Simulation summary

monoclinic K2Sr3Mn2P6O21 (P21, #4) by r²SCAN+U -> mean Bader charge (K) 0.89 e, mean Bader charge (Sr) 1.71 e, mean Bader charge (Mn) 1.59 e, mean Bader charge (P) 3.86 e, mean Bader charge (O) -1.58 e
LiTlP2O7 (P21) by r2SCAN -> electrons per atom (filled shells, Tl 6s) 0.7, band centre from the valence band top (filled shells, Tl 6s) -6.05 eV, electrons per atom (filled shells, Tl 6p) 0.7, band centre from the valence band top (filled shells, Tl 6p) -4.28 eV, electrons per atom (filled shells, P 3p) 1.1, band centre from the valence band top (filled shells, P 3p) -5.12 eV
TiBO3 (C2/c) by r²SCAN+U -> electron density of states mass 4.5 m_e, effective density of conduction states at 300 K 2.4e+20 per cm³, distance to the next conduction band of its spin 0.06 eV, distance to the conduction bottom of the other spin 0.52 eV, hole mass 4.5 m_e, hole density of states mass 4.3 m_e
monoclinic In2Nb2Ti3 (C2/m, #12) by r2SCAN -> nearest neighbours (Nb–Nb) 2.84 Å, nearest neighbours (Ti–Nb) 2.84 Å, nearest neighbours (Ti–Ti) 2.84 Å, nearest neighbours (Ti–In) 2.89 Å
orthorhombic Pt2IrMg3 (Cmmm, #65), iridium-193 Mössbauer spectra by r2SCAN -> isomer shift against Ir metal (Ir) -0.44 mm/s
monoclinic ZnRuLa2 (P21/m, #11) by r2SCAN -> formation energy -0.31 eV/atom
cubic InZnCa2 (Fm-3m, #225) by r2SCAN -> plasma frequency 5.48 eV, rms Fermi velocity 8.22 ×10⁵ m/s, resistivity times mean free path 14.3 ×10⁻¹⁶ Ω m²
HfNiAu (I4mm) by r2SCAN -> plasma frequency 4.40 eV, rms Fermi velocity 5.91 ×10⁵ m/s, resistivity times mean free path 15.5 ×10⁻¹⁶ Ω m², lowest plasma frequency 3.65 eV, highest plasma frequency 4.73 eV, resistivity times mean free path along best axis 14.0 ×10⁻¹⁶ Ω m²